DFT results

compound & symmetry & case & theory & remark & result \\
\hline
ordered Ta0.25Nb0.75O2 & No. 65 & strained +3.6% in shear between [010] and [100] & PET-OMAD-S (machine-learned potential) & - & energy relative to the unstrained cell 1.826 meV/atom; shear stress 1.292 GPa \\
IrRuCl6 & - & sheet, +1% uniaxial strain along a shortest lattice vector & SevenNet-0 (machine-learned potential) & - & energy relative to the unstrained cell 0.260 meV/atom; uniaxial stress, positive in tension 0.202 N/m \\
rock-salt YbSe & Fm-3m & +3% biaxial strain in the (001) plane & DFT (PBEsol) & 4f levels left out & energy relative to the unstrained cell 19.29 meV/atom; mean in-plane stress, positive in tension 3.927 GPa \\
ZrSSe & No. 12 & +1.5% uniaxial strain parallel to [010] & PET-OMat-S+D3(BJ) (machine-learned potential) & - & energy relative to the unstrained cell 1.711 meV/atom; uniaxial stress, positive in tension 1.577 GPa \\
VGaRb4F12 & No. 164 & +3% uniaxial strain parallel to [0001] & PET-MAD-S 1.6 (machine-learned potential) & - & energy relative to the unstrained cell 0.909 meV/atom; uniaxial stress, positive in tension 0.552 GPa \\
ZrAs & Fm-3m & +1.5% biaxial strain in the (001) plane & DFT (PBEsol) & doubtful & energy relative to the unstrained cell 8.621 meV/atom \\
NaLiCu2Se2 & Immm & -2% biaxial strain in the (001) plane & DFT (PBEsol) & - & energy relative to the unstrained cell 2.027 meV/atom; mean in-plane stress, positive in tension -0.662 GPa \\
Al2NP & No. 160 & ε = -3% along [1-100], all other strain components zero & PBE+D3 & - & energy relative to the unstrained cell 7.795 meV/atom; uniaxial stress, positive in tension -5.715 GPa \\
In6TeSSe4 & No. 8 & -1.2% (001) biaxial strain & SevenNet-l3i5+D3(BJ) (machine-learned potential) & - & energy relative to the unstrained cell 1.235 meV/atom; mean in-plane stress, positive in tension -0.607 GPa \\
Hg3Cd3SeTe5 & No. 8 & +1% uniaxial strain parallel to [100] & DFT (PBEsol) & - & energy relative to the unstrained cell 0.356 meV/atom; uniaxial stress, positive in tension 0.385 GPa \\
Al2Nb3Ti3C4 & No. 164 & +3% biaxial (0001) strain at constant perpendicular cell length & MACE-MPA-0 (machine-learned potential) & - & energy relative to the unstrained cell 33.36 meV/atom; mean in-plane stress, positive in tension 12.62 GPa \\
YSc6AlN8 & Pmm2 & +1.5% shear strain between [001] and [100] & MACE-MPA-0 (machine-learned potential) & - & energy relative to the unstrained cell 0.946 meV/atom; shear stress 1.744 GPa \\
V4InC3 & P63/mmc & +1.5% biaxial strain in the (0001) plane & PET-OMAD-S (machine-learned potential) & - & energy relative to the unstrained cell 5.151 meV/atom; mean in-plane stress, positive in tension 4.971 GPa \\
GaAlIn4Sb6 & No. 156 & -2.4% biaxial (0001) strain at constant perpendicular cell length & PET-MAD-S 1.6 (machine-learned potential) & - & energy relative to the unstrained cell 13.37 meV/atom; mean in-plane stress, positive in tension -2.820 GPa \\
marcasite-type RuAs2 & - & +1% (001) biaxial strain & DFT (r2SCAN) & - & energy relative to the unstrained cell 4.348 meV/atom; mean in-plane stress, positive in tension 4.037 GPa \\
Ni2BaAsSb & No. 107 & +4.5% uniaxial strain parallel to [001] & MACE-MPA-0 (machine-learned potential) & - & energy relative to the unstrained cell 5.596 meV/atom; uniaxial stress, positive in tension 1.708 GPa \\